PBE predicts that a 2D form of AlGa2Sb3Se9 (remark: doubtful) has an ionization potential of 5.58 eV.
r2SCAN predicts that SrMn2As2 (P-3m1) (remark: not the ground state) has a magnetic moment of 1.33 μB/atom.
SCAN predicts that a 2D form of TiSnS4 (+2% biaxial strain in its plane) has an ionization potential of 6.91 eV.
PBE+D3(BJ) gives InGa3Se4 (P3m1) (-2% biaxial strain in the (0001) plane) a strain normal to the (0001) plane of 1.289 %.
MACE-MPA-0 (machine-learned potential) predicts that PbSrZr2O6 (Cm) has a formation energy of -2.98 eV/atom.
PBEsol predicts that Cd2ZnTe3 (Imm2) has a volume of 32.0 Å³/atom.
PBEsol gives TiPt2NiSi4 (Pm) a shortest distance from Ni to its first shell of neighbours of 2.345 Å and a longest distance from Ni to its first shell of neighbours of 2.471 Å.
MACE-MPA-0 (machine-learned potential) predicts that SnZr5N8 (R-3m) has a volume of 13.8 Å³/atom.